crystal  case  theory  remark  log10(k/s⁻¹) for barrier crossing at 25 °C  log10(k/s⁻¹) for barrier crossing at 250 °C  log10(k/s⁻¹) for barrier crossing at 600 °C
H-terminated Si(110) (one H per surface Si atom)  etch step (*Si)SiF3 → *SiF + SiF2(g) (SiF2 leaving; once the site has reacted with 2 HF), computational cell spanning 1.25 nm² in the surface plane  transition-state theory on RPBE//r2SCAN+rVV10  r2SCAN+rVV10 missed its lab check on barriers; a lower path may exist  -11.5  -0.8  5.0